{"compound": "TiCoAl₅", "space_group": "P4/mmm, No. 123", "system": "neutral Ti vacancy (VTi), 28-site supercell", "method": "LDA", "density of states within about 0.4 eV of the Fermi level [states/eV per atom]": 0.393}
{"compound": "PdAu6In2", "space_group": "C2/m", "system": "(100) surface, 8.9 Å film", "method": "PET-OMat-S (machine-learned potential)", "surface energy [J/m2]": 0.76}